Computed values

Q: What does CHGNet 0.3.0 (machine-learned potential) give for ZnMn2CrO6 (No. 146) (biaxially strained by +1.5% in the (0001) plane)?
A: The strain energy is 3.057 meV atom⁻¹ and the average in-plane normal stress (+ tensile, − compressive) is 3.199 GPa.

Q: What does DFT-HSE06 give for PdNiIn4 (P4/mmm) (on the lattice of PdAuIn4)?
A: The calculated band gap E_g is 0.0 eV.

Task: estimate the PET-OMAD-S (machine-learned potential) result for PbZrSe3 (No. 62).
Answer: volume per atom 26 Å^3/atom

Task: estimate the MGGAC result for C19H14F6N2 (No. 2) (remark: doubtful).
Answer: directionally averaged hole effective mass (harmonic mean) 6.153 m0

Task: estimate the DFT-r2SCAN result for BaPb2GaO4F (No. 140).
Answer: directionally averaged hole effective mass (harmonic mean) 0.739 m0

Q: What does HSE06+D3 give for TiSHCl (No. 160) (biaxially strained by +0.8% in the (0001) plane)?
A: The (0001) out-of-plane strain is -0.241 %.

Q: What does DFT-PBEsol give for Fe2CoGe (F-43m) (-2% biaxial strain in the (110) plane)?
A: The volume per atom is 11 Å^3/atom.

Task: estimate the GW (G0W0@r²SCAN) result for Cs2Rb2KCuSb2 (No. 166) (biaxially strained by +2% in the (10-10) plane).
Answer: calculated band gap E_g 1.5 eV